{"compound": "the reaction SiH2I2* → SiH2I* + I* on Si-terminated tetragonal MoSi2(112) precovered with 1.8 C6H6 per nm²", "system": "1.65 nm² cell", "method": "r2SCAN+rVV10//rev-vdW-DF2", "remark": "the same calculation in rev-vdW-DF2 missed its lab check on clean surfaces' barriers", "activation barrier relative to the adsorbed reactant [eV]": 0.42, "transition-state energy referenced to the vapor-phase reactant [eV]": -0.27}
{"compound": "the reaction Cu(Cp)* → Cu(cyclo[CCHCHCHCH])* + H* on Al/Cu-terminated θ-CuAl2(101)", "method": "RPBE//rev-vdW-DF2", "activation barrier relative to the adsorbed reactant [eV]": 1.35}
{"compound": "Al(CH3)2Cl* → Al(CH3)2* + Cl* over Al-terminated Al3Ti(110) in the presence of 3.6 N(CH3)2 per nm²", "system": "surface cell area 1.4 nm²", "method": "r2SCAN+rVV10//rev-vdW-DF2", "remark": "the same calculation in rev-vdW-DF2 missed its lab check on clean surfaces' barriers; an adsorbed state may be short-lived; the layer rearranges into a higher form than its reference, and a lower one may exist", "activation barrier relative to the adsorbed reactant [eV]": 0.39}
{"compound": "Ni(CH3N(CH2)CH2CH(CH3)O)* → Ni* + CH3N(CH2)CH2CH(CH3)O* on Ni(111)", "method": "r2SCAN+rVV10//rev-vdW-DF2", "remark": "the same calculation in rev-vdW-DF2 missed its lab check; DFT didn't follow the whole path", "activation barrier relative to the adsorbed reactant [eV]": 0.56}
{"compound": "dissociation of adsorbed RhCl(CO)2 to adsorbed RhCl(CO) and CO on the Rh(111) surface with C2H5 preadsorbed at a coverage of 5.0 nm⁻²", "system": "surface cell area 1.01 nm²", "method": "r2SCAN+rVV10//rev-vdW-DF2", "remark": "the same calculation in rev-vdW-DF2 missed its lab check on clean surfaces' barriers; the layer rearranges into a higher form than its reference, and a lower one may exist; the saddle has no imaginary mode on a rigid slab; the slab's lower magnetic state isn't used; the top lies below the separated reactants or products", "activation barrier relative to the adsorbed reactant [eV]": -0.01}
{"compound": "the reaction TiF2* → TiF* + F* on Al-terminated γ-TiAl(110) precovered with 17.5 Al per nm²", "system": "1.37 nm² cell", "method": "r2SCAN+rVV10//rev-vdW-DF2", "remark": "the same calculation in rev-vdW-DF2 missed its lab check on clean surfaces' barriers; the slab's lower magnetic state isn't used", "activation barrier relative to the adsorbed reactant [eV]": 0.65, "transition-state energy relative to the separately adsorbed products [eV]": 0.54, "change in transition-state energy from the clean surface, with both energies relative to the gas [eV]": -0.24}
{"compound": "elementary step H2_ads → 2 H_ads at the Al-terminated Ni2Al3(10-11) surface", "method": "r2SCAN+rVV10//rev-vdW-DF2", "remark": "the same calculation in rev-vdW-DF2 missed its lab check", "activation barrier relative to the adsorbed reactant [eV]": 0.27, "transition-state energy referenced to the vapor-phase reactant [eV]": 0.22}
{"compound": "dissociation of adsorbed Al(CH3CH(CH2)CH3)3I into adsorbed Al(CH3CH(CH2)CH3)2I and adsorbed CH3CH(CH2)CH3 on Al-terminated D0₂₃-ZrAl3(110)", "method": "optB88-vdW//rev-vdW-DF2", "remark": "the same calculation in rev-vdW-DF2 missed its lab check; an adsorbate has partly split; an earlier saddle may be higher; the saddle is mainly another motion than the bond's breaking", "activation barrier relative to the adsorbed reactant [eV]": 0.75}
{"compound": "surface step SiI2OC(CH3)(CHC(CH3)(O))* → I* + SiIOC(CH3)(CHC(CH3)(O))* on Ni/Si-terminated NiSi (010) (cell setting b < a < c)", "method": "r2SCAN+rVV10//rev-vdW-DF2", "remark": "the same calculation in rev-vdW-DF2 missed its lab check; the barrier may be too low, as DFT didn't follow the whole path", "activation barrier relative to the adsorbed reactant [eV]": 0.23}
{"compound": "reaction Ru(CH2CHCH2)2(cod)* → Ru(CH2CHCH2)(CH2CCH2)(cod)* + H* on Ru(0001) precovered with 7.5 CO per nm²", "system": "1.59 nm² cell, cod: 1,5-cyclooctadiene", "method": "optB88-vdW//rev-vdW-DF2", "remark": "the same calculation in rev-vdW-DF2 missed its lab check on clean surfaces' barriers", "activation barrier relative to the adsorbed reactant [eV]": 0.64}
{"compound": "the reaction Ir(C2H4)2(acac)* → Ir(CH3C(O)CC(CH3)O)(C2H4)2* + H* on Ir(211) precovered with 6.6 CH3 per nm²", "system": "1.82 nm² cell, acac: acetylacetonate", "method": "optB88-vdW//rev-vdW-DF2", "remark": "the same calculation in rev-vdW-DF2 missed its lab check on clean surfaces' barriers; the barrier may be far too high, as the path may not begin at the reactant's lowest pose; DFT didn't follow the whole path", "activation barrier relative to the adsorbed reactant [eV]": 1.75, "transition-state energy referenced to the vapor-phase reactant [eV]": 0.74}
{"compound": "CH3Cl* → CH3* + Cl* on Al/Cu-terminated η2-CuAl(001) (axes b < c < a)", "method": "r2SCAN+rVV10//rev-vdW-DF2", "remark": "the same calculation in rev-vdW-DF2 missed its lab check", "activation barrier relative to the adsorbed reactant [eV]": 0.47, "transition-state energy referenced to the vapor-phase reactant [eV]": -0.02}
{"compound": "the reaction SiBrI* → SiI* + Br* on Si-terminated Mo5Si3(110)", "method": "r2SCAN+rVV10//rev-vdW-DF2", "remark": "the same calculation in rev-vdW-DF2 missed its lab check", "activation barrier relative to the adsorbed reactant [eV]": 0.66}
{"compound": "breakdown of HCOOH* into HCO* and OH* on an Mo(321) surface carrying a preadsorbed F layer of 10.8 atoms per nm²", "system": "surface cell area 1.11 nm²", "method": "optB88-vdW//rev-vdW-DF2", "remark": "the same calculation in rev-vdW-DF2 missed its lab check on clean surfaces' barriers", "activation barrier relative to the adsorbed reactant [eV]": 0.51, "change in transition-state energy from the clean surface, with both energies relative to the gas [eV]": 1.33}
{"compound": "Ta(CH3)3Cl2(ads) → Ta(CH3)3Cl(ads) + Cl(ads) on Al3Ta(110) (Al termination, H precoverage 17.2 nm⁻²)", "system": "surface cell area 1.4 nm²", "method": "optB88-vdW//rev-vdW-DF2", "remark": "the same calculation in rev-vdW-DF2 missed its lab check on clean surfaces' barriers; the surface itself rearranges; the layer rearranges into a higher form than its reference, and a lower one may exist; the barrier may be too high, as the path starts above the reactants' lowest state; the search may have missed a lower arrangement of the layer; may include a further rebuilding of the surface", "activation barrier relative to the adsorbed reactant [eV]": 0.80}
{"compound": "HfH(NH)(a) → Hf(NH)(a) + H(a) on HfN(100)-Hf/N", "method": "RPBE//rev-vdW-DF2", "activation barrier relative to the adsorbed reactant [eV]": 1.04}
{"compound": "the reaction Ni(CH2CHCH2)(Cp)* → Ni(CH2CHCH)(Cp)* + H* on Ni-terminated δ-Ni2Si(100) (axes b < a < c) precovered with 5.7 CH3 per nm²", "system": "1.05 nm² cell", "method": "rev-vdW-DF2", "remark": "this method missed its lab check on clean surfaces' barriers; the layer rearranges into a higher form than its reference, and a lower one may exist", "activation barrier relative to the adsorbed reactant [eV]": 1.03, "transition-state energy referenced to the vapor-phase reactant [eV]": 0.38}
{"compound": "reaction Ta((CH3)3CN)(N(CH3)2)N* → Ta((CH3)3CN)N* + N(CH3)2* on N-terminated ε-TaN(10-11)", "method": "rev-vdW-DF2", "remark": "this method missed its lab check", "activation barrier relative to the adsorbed reactant [eV]": 0.97}
{"compound": "dissociation of adsorbed CH3NC(CH3)O into adsorbed CH3CNCH3 and O on Cu(111)", "method": "optB88-vdW//rev-vdW-DF2", "remark": "the same calculation in rev-vdW-DF2 missed its lab check", "activation barrier relative to the adsorbed reactant [eV]": 1.84}
{"compound": "the reaction SiCl2F2* → SiClF2* + Cl* on Si/Ti-terminated Ti5Si3(0001)", "method": "RPBE//rev-vdW-DF2", "remark": "the program warned about an electronic state; the barrier may be too low, as DFT didn't follow the whole path; it probably has a faster way to split", "activation barrier relative to the adsorbed reactant [eV]": 0.14, "transition-state energy referenced to the vapor-phase reactant [eV]": -0.82}
{"compound": "the reaction Sc(Me-amd)Cp2* → Sc(CH3NC(CH3)NCH2)Cp2* + H* on Al/Sc-terminated Al3Sc(111) precovered with 6.9 CH3 per nm²", "system": "2.03 nm² cell, Me-amd: N,N'-dimethylacetamidinate", "method": "r2SCAN+rVV10//rev-vdW-DF2", "remark": "the same calculation in rev-vdW-DF2 missed its lab check on clean surfaces' barriers", "activation barrier relative to the adsorbed reactant [eV]": 1.86, "transition-state energy referenced to the vapor-phase reactant [eV]": 1.14}
{"compound": "the reaction Ti(CH3)(Cp)* → Ti(CH3)* + (Cp)* on Si/Ti-terminated C54-TiSi2(131) (axes a < b < c)", "method": "RPBE//rev-vdW-DF2", "remark": "the saddle has no imaginary mode on a rigid slab; the surface itself rearranges; the barrier may be too low, as DFT didn't follow the whole path; a much lower path may exist; DFT didn't follow the whole path", "activation barrier relative to the adsorbed reactant [eV]": 2.01}
{"compound": "SiH4(ads) → SiH3(ads) + H(ads) on NbSi2(10-12) (Si termination, Nb precoverage 16.9 nm⁻²)", "system": "surface cell area 1.53 nm²", "method": "optB88-vdW//rev-vdW-DF2", "remark": "the same calculation in rev-vdW-DF2 missed its lab check on clean surfaces' barriers; the surface itself rearranges; the layer rearranges into a lower form than its reference; an adsorbed state may be short-lived; it may split as it lands; counts from the reactant's rearranged layer; the layer is metastable", "activation barrier relative to the adsorbed reactant [eV]": 0.01}
{"compound": "Si2Cl6(ads) → SiCl2SiCl3(ads) + Cl(ads) on Mo3Si(110) (Si termination, I precoverage 5.2 nm⁻²)", "system": "surface cell area 1.35 nm²", "method": "optB88-vdW//rev-vdW-DF2", "remark": "the same calculation in rev-vdW-DF2 missed its lab check on clean surfaces' barriers; a lower path may have been missed; only an estimate, as no saddle converged", "activation barrier relative to the adsorbed reactant [eV]": 1.04, "transition-state energy referenced to the vapor-phase reactant [eV]": 0.22}
{"compound": "elementary step CH2CHCH* → C2H2* + CH2* on CoSi2(110) with mixed Co/Si termination", "method": "optB88-vdW//rev-vdW-DF2", "remark": "the same calculation in rev-vdW-DF2 missed its lab check", "activation barrier relative to the adsorbed reactant [eV]": 1.28}
{"compound": "the reaction SiHCl3* → SiHCl2* + Cl* on Ru/Si-terminated CsCl-type RuSi(110) precovered with 14.4 Si per nm²", "system": "0.97 nm² cell", "method": "optB88-vdW//rev-vdW-DF2", "remark": "the same calculation in rev-vdW-DF2 missed its lab check on clean surfaces' barriers; the surface itself rearranges", "activation barrier relative to the adsorbed reactant [eV]": 0.73, "transition-state energy relative to the separately adsorbed products [eV]": 1.41, "transition-state energy referenced to the vapor-phase reactant [eV]": 0.20}
{"compound": "reaction H2* → 2 H* on Si-terminated IrSi(011) (axes b < a < c) precovered with 8.9 Cl per nm²", "system": "surface cell area 1.57 nm²", "method": "optB88-vdW//rev-vdW-DF2", "remark": "the same calculation in rev-vdW-DF2 missed its lab check on clean surfaces' barriers", "activation barrier relative to the adsorbed reactant [eV]": 0.14, "transition-state energy relative to the separately adsorbed products [eV]": 1.00, "transition-state energy referenced to the vapor-phase reactant [eV]": 0.14}
{"compound": "dissociation of adsorbed SiF4 into adsorbed SiF3 and F on Pt(111)", "method": "r2SCAN+rVV10//rev-vdW-DF2", "remark": "the same calculation in rev-vdW-DF2 missed its lab check", "activation barrier relative to the adsorbed reactant [eV]": 1.00, "transition-state energy referenced to the vapor-phase reactant [eV]": 0.67}
{"compound": "reaction CoCp2* → Co(cyclo[CCHCHCHCH])(Cp)* + H* on Co/Si-terminated CoSi(100) precovered with 10.2 H per nm²", "system": "surface cell area 1.56 nm²", "method": "rev-vdW-DF2", "remark": "this method missed its lab check on clean surfaces' barriers; includes a transfer of charge that depends on the cell, and is probably overstated", "activation barrier relative to the adsorbed reactant [eV]": 0.44}
{"compound": "reaction Al(dmap)(CH3)* → Al(dmap)* + CH3* on Al/Ni-terminated NiAl(110) precovered with 3.2 Al(CH3) per nm²", "system": "0.94 nm² cell, dmap: 1-dimethylamino-2-propoxide", "method": "r2SCAN+rVV10//rev-vdW-DF2", "remark": "the same calculation in rev-vdW-DF2 missed its lab check on clean surfaces' barriers", "activation barrier relative to the adsorbed reactant [eV]": 1.13, "transition-state energy relative to the separately adsorbed products [eV]": 0.61, "change in transition-state energy from the clean surface, with both energies relative to the gas [eV]": 0.06}
{"compound": "cleavage of SiCl4* into SiCl3* + Cl* on a tetragonal WSi2(112) slab terminated by Si and pre-covered by 9.6 CO per nm²", "system": "surface cell area 1.24 nm²", "method": "rev-vdW-DF2", "remark": "this method missed its lab check on clean surfaces' barriers; the surface itself rearranges; the layer rearranges into a lower form than its reference; the layer has a lower arrangement that the search missed; the barrier may be too high, as the path starts above the reactants' lowest state; counts from the reactant's rearranged layer; the top may be too high, as its layer is in a higher form than the reactant's; the search may have missed a lower arrangement of the layer; may include a further rebuilding of the surface; the layer is metastable; the barrier may be too low, as DFT didn't follow the whole path", "activation barrier relative to the adsorbed reactant [eV]": 1.72}
{"compound": "SiH2I2* scission to SiH2I* + I* on Si-terminated TaSi2 (10-12) precovered by 6.5 I nm⁻²", "system": "surface cell area 1.53 nm²", "method": "r2SCAN+rVV10//rev-vdW-DF2", "remark": "the same calculation in rev-vdW-DF2 missed its lab check on clean surfaces' barriers; the surface itself rearranges; an adsorbed state may be short-lived; it may split as it lands; the barrier may be far too high, as the path may not begin at the reactant's lowest pose; the layer rearranges into a higher form than its reference, and a lower one may exist; the search may have missed a lower arrangement of the layer", "activation barrier relative to the adsorbed reactant [eV]": 2.59}